We ran r2SCAN on hexagonal CrNb4S8 (space group P6_3/mmc) and found that its rms displacement along one axis at 298 K (Cr) is 0.068 Å, its rms displacement along one axis at 298 K (Nb) is 0.061 Å and its rms displacement along one axis at 298 K (S) is 0.070 Å.
We ran r2SCAN on tetragonal niobium dioxide (NbO2) (space group I4_1/a) and found that its rms displacement along one axis at 298 K (Nb) is 0.057 Å and its rms displacement along one axis at 298 K (O) is 0.078 Å.